Calculated properties

formula & symmetry & case & theory & result \\
\hline
Mn$_{2}$RuAg & P4/mmm & - & r2SCAN & net magnetization 0.00 μ_B/atom \\
SnSbSe2S2 & P-3m1 & (0001) surface & r2SCAN+rVV10 & surface energy 0.15 J m-2 \\
Zn$_{24}$S$_{23}$ & Pm & neutral Zn vacancy (VZn) & r2SCAN & change in total supercell magnetisation on introducing a vacancy 0.00 μ_B \\
Mn15FeV4N20 & P-4 & - & r2SCAN & shear modulus G 56 GPa; modulus of elasticity 149 GPa \\
In$_{2}$Si$_{2}$O$_{7}$ & P2$_{1}$/c & - & HSE06 & net magnetization 0.00 μ_B/atom \\
U$_{2}$CuAu$_{3}$ & Fmmm & - & r2SCAN & calculated density 15.69 g/cm3; energy relative to competing phases -3 meV/atom; cohesive energy E$_{c}$ 4.55 eV atom⁻¹; N(E$_{F}$) 0.34 per eV per atom \\
Re$_{2}$OsGeAs$_{6}$ & I4/mmm & (112) slab & r2SCAN+rVV10 & surface energy 1.03 J m-2 \\
Nb3Se2S4 & P42/n & - & r2SCAN & net magnetization 0.00 μ_B/atom \\